{"formula": "MgTm (1 1 0) surface", "sg": "Pm-3m", "case": "film thickness 5.4 Å", "xc": "DFT (LDA)", "magnetic moment per atom [μB/atom]": 0.6}
{"formula": "FeCo6Pd", "sg": "P3m1", "xc": "DFT-HSE06", "remark": "doubtful: the run may have ended in a false, metastable or unconverged electronic or spin state", "magnetic moment per atom [μB/atom]": 1.8}
{"formula": "BaGdS2", "sg": "C2/m", "xc": "DFT-PBEsol", "magnetic moment per atom [μB/atom]": 1.7}
{"formula": "Sc3Mn2IrSn3", "sg": "Amm2", "xc": "BLYP", "magnetic moment per atom [μB/atom]": 0.8}
{"formula": "FeCuO (1 1 0) surface", "sg": "P4/nmm", "case": "film thickness 8.0 Å", "xc": "DFT-r2SCAN", "remark": "not the ground state", "magnetic moment per atom [μB/atom]": 1.3}
{"formula": "Mn2GeBr6", "sg": "C2/m", "case": "sheet, 1 layer", "xc": "rMS-RPBEl", "magnetic moment per atom [μB/atom]": 1.1}
{"formula": "IrNi3 (1 1 0) surface", "sg": "P4/mmm", "case": "film thickness 11.0 Å", "xc": "DFT-HSE06", "remark": "doubtful: the cells may be in different spin or electronic states, so their differences needn't come from the stated change", "magnetic moment per atom [μB/atom]": 1.0}
{"formula": "ScTiAg4", "sg": "P4/mmm", "case": "(101) surface, 12.8 Å film", "xc": "HSE12", "magnetic moment per atom [μB/atom]": 0.2}
{"formula": "Fe3As", "sg": "Pm-3m", "xc": "rVV10+SOC", "magnetic moment per atom [μB/atom]": 1.5}
{"formula": "CoNiAl6 (11-20) surface", "sg": "R3m", "case": "film thickness 6.9 Å", "xc": "DFT-r2SCAN", "magnetic moment per atom [μB/atom]": 0.3}
{"formula": "NbIr", "case": "(101)-oriented film, t ≈ 9 Å, outermost Nb atoms replaced with V", "xc": "vdW-DF2", "magnetic moment per atom [μB/atom]": 0.3}
{"formula": "ordered Na0.5Li1.5MnBr2Cl2", "sg": "Pm", "xc": "HLE16", "magnetic moment per atom [μB/atom]": 0.7}
{"formula": "NaCl-type plutonium arsenide", "xc": "PBEsol+SOC", "magnetic moment per atom [μB/atom]": 2.3, "observed": "saturation moment per atom 0.175 μB"}
{"formula": "Hf5Mn4Fe", "sg": "P4/mmm", "xc": "DFT-PBEsol", "magnetic moment per atom [μB/atom]": 0.3}
{"formula": "CeSbTe", "sg": "P4/nmm", "xc": "PBEsol+SOC", "magnetic moment per atom [μB/atom]": 0.2}
{"formula": "MnFe2CoPt2 (1 1 0) surface", "sg": "P4mm", "case": "film thickness 3.7 Å", "xc": "PBEsol+SOC", "magnetic moment per atom [μB/atom]": 2.0}